Calculated properties

With DFT (r2SCAN), we obtain for Gd$_{8}$O$_{5}$N$_{4}$H$_{2}$ in R3m (remark: the magnetic order is undecided) a largest atomic moment of 6.92 μB, a magnetisation of 0.00 T and a lead of parallel spins over the best other order of -1 meV per magnetic atom.